DFT results

clean (0001) surface of ruthenium, reaction Ru(EtCp)2 → C14H17Ru* + H* (by C-H scission; Ru(EtCp)2 = bis(ethylcyclopentadienyl)ruthenium) at a full inhibitor layer of aniline (bound by aniline → C6H6N* + ½ H2; 1.9 per nm²), lateral cell area: 1.57 nm² by r²SCAN+rVV10 → reacting C-H distance at the transition state 1.45 Å, reacting H-Ru distance at the transition state 1.67 Å, reacting C-Ru distance at the transition state 2.12 Å